## copper (Cu) in Fm-3m, close-packed step with a triangular microfacet (type B) between (111) terraces, no reconstruction, monolayer-high
r2SCAN+rVV10 on rescaled PBEsol geometries results
remark: not checked against measurements; not resolved from the numerical error
step-step repulsion coefficient A (in an energy per length of A/w² for terraces of width w): 171 meV Å